Compound, System, Functional, Peak pull-back force F_max(I) [eV/Å], Height of the I atom above its initial position when the force peaks [Å], Polar emission angle as the I comes clear of the surface [deg], Kinetic energy of I parallel to the surface at the moment of escape [eV], Kinetic energy of the substrate when I clears the surface [eV], Largest slab-atom displacement at the moment the ejected I comes clear [Å]
"Si(100)-(2×1), with one H on each dimer atom, then modified (H replaced by I: 3.4 per nm²)", "recoil ejection of I from the surface, kick along the outward normal to the I atom, which has 1 I-Si bond to the surface and is outermost, 1.18 nm² cell at 0 K, one trajectory after a recoil of 4.355 eV", r2SCAN molecular dynamics, 2.00, 0.91, 23, 0.10, 0.51, 0.27